According to LDA, GeLi<sub>8</sub>O<sub>8</sub>Pb (Amm2, no. 38) has a CBM effective mass of 0.62 m_0.